First-principles data

wurtzite (B4) ZnO with a bare (10-10) surface, surface Zn atom (bonded to 3 O, and to Cl of the adsorbate; level with the adsorbate-free surface's top heavy atom) beside intact adsorbed MoO2Cl2, adsorption density 0.75 nm⁻² | HSE06 ΔSCF on r²SCAN+rVV10 geometries (remark: its lab check passed, but had no case like this; partly dissociated, with a bond stretched by over 18%; its calibration, in a metal, may not carry over; at best metastable, as a reacted form is lower) | binding energy E_b of the zinc 2p3/2 level with respect to the vacuum level of the surface without adsorbates (calibrated to one measured line) 1027.14 eV
bare (10-10)-oriented β-Si3N4 surface, Zn atom (bonded to 2 C, and to 2 N of the surface) of intact adsorbed ZnEt2, adsorption density 0.76 nm⁻² | HSE06 ΔSCF on r²SCAN+rVV10 geometries (remark: its lab check passed, but had no case like this; its calibration, in a metal, may not carry over; at best metastable, as a reacted form is lower) | binding energy E_b of the zinc 2p3/2 level with respect to the vacuum level of the surface without adsorbates (calibrated to one measured line) 1025.63 eV
Ru(0001) with one hcp-bound O atom per four top-layer Ru atoms (2×2 periodicity), Zn atom (bonded to 2 C, and to Ru of the surface) of intact adsorbed ZnMe2, adsorption density 0.99 nm⁻² | PBEsol ΔSCF on r²SCAN+rVV10 geometries (remark: its lab check passed, but had no case like this; its calibration, in a metal, may not carry over; at best metastable, as a reacted form is lower) | Zn 2p3/2 core-level binding energy relative to E_F (calibrated against one experimental peak) 1021.23 eV